Calculated properties

With r2SCAN meta-GGA, we obtain for Ni3Cu4 (space group #12) a net moment of 0.18 μB/atom.
With GGA-PBEsol, we obtain for a Li-for-Na substitution (Li(Na)) in KNaRu2O6 (space group #15) (25% Li) (remark: not the ground state) a net spin moment of the cell of 8 μB and a largest spin moment on one atom of 0.452 μB.
Calculations on a neutral Sc-on-Y antisite (Sc(Y)) in YSc4Ir5 (space group #123) (40-atom cell) with HSE06 hybrid DFT yield a calculated gap between filled and empty levels of 0.000 eV.
Calculations on a Nb-for-Ti substitution (Nb(Ti)) (next to 3 C) in Ti5Al2C2N (space group #166) (1 in 20) with MACE-MPA-0 (machine-learned potential) yield a substitution energy of 0.44 eV.
With HSE06+D3, we obtain for AgNCO (space group #11) a calculated smallest direct gap of 4.649 eV.
Calculations on IrRhZnSi (110) (space group #216) (4.2 Å film) with DFT-LDA yield a work function of 4.96 eV.
Calculations on a two-dimensional structure of ScTl5S4 (space group #12) (2 layers) with r2SCAN+rVV10 yield a cleavage energy of 0.44 J/m2.
With HSE06 hybrid DFT, we obtain for Pt substituting for Nb (11-fold site) in Nb5Si3 (space group Fmmm) (1 in 20) a density of states within about 0.4 eV of the Fermi level of 0.314 states/eV per atom.